Task: estimate the r2SCAN+rVV10 result for orthorhombic strontium thallium germanide Sr3Tl2Ge (Cmcm).
Answer: formation energy -0.57 eV/atom

Q: What does r2SCAN+rVV10 give for orthorhombic rubidium indium arsenide Rb3InAs2 (Ibam)?
A: The formation energy is -0.59 eV/atom.

Q: What does vdW-DF-cx give for rhombohedral NbSCl (R3m)?
A: The formation energy is -1.36 eV/atom.

Task: estimate the r²SCAN result for hexagonal sodium zinc aluminum arsenide NaZnAl3As4 (P63mc).
Answer: formation energy -0.49 eV/atom

Task: estimate the r2SCAN+rVV10 result for trigonal RbNaSeO3 (P-3m1).
Answer: formation energy -1.62 eV/atom

Q: What does r2SCAN+rVV10 give for tetragonal Hf5AlPb2 intermetallic (I4/mcm)?
A: The formation energy is -0.28 eV/atom.

Task: estimate the HSE result for rhombohedral lithium aluminum chloride Li3AlCl6 (R3).
Answer: formation energy -1.83 eV/atom

Q: What does r²SCAN give for tetragonal rubidium platinum chloride Rb2PtCl4 (P4/mmm)?
A: The formation energy is -1.59 eV/atom.

Q: What does r²SCAN give for trigonal Na2TlGe3Cl9 (P3c1)?
A: The formation energy is -1.25 eV/atom.

Task: estimate the LDA result for AgSnSb3Te3 (R3m).
Answer: formation energy -0.07 eV/atom

Task: estimate the GGA-PBEsol result for monoclinic La2SiBr2 (P21/m).
Answer: formation energy -1.45 eV/atom

Task: estimate the HSE06+D3 result for PSeCl (P21/c).
Answer: formation energy -0.34 eV/atom

Q: What does r²SCAN give for rhombohedral KAsF6 (R-3)?
A: The formation energy is -2.63 eV/atom.

Task: estimate the r2SCAN+rVV10 result for trigonal lithium cadmium sulfide Li2CdS2 (P-3m1).
Answer: formation energy -1.19 eV/atom

Q: What does r2SCAN+rVV10 give for orthorhombic barium lead chloride Ba3Pb2Cl10 (Pnma)?
A: The formation energy is -2.40 eV/atom.

Task: estimate the r2SCAN+rVV10 result for trigonal sodium hafnium chloride Na2HfCl6 (P-31m).
Answer: formation energy -2.17 eV/atom
As measured, Na2HfCl6 (phase not stated) has a formation enthalpy of -2.139 eV/atom (298 K).